Calculated properties

Within MACE-MPA-0 (machine-learned potential), ordered PbTe0.5S0.5 (P4/mmm) is found to have an energy of mixing from PbTe and PbS in the Fm-3m structure of 79.63 meV/atom.
ordered PbTe0.25S0.75 (Pm-3m) was studied in GGA-PBE (remark: doubtful: it includes the strain energy of another functional's geometry), where its energy of mixing from PbTe and PbS in the Fm-3m structure equals 73.20 meV/atom.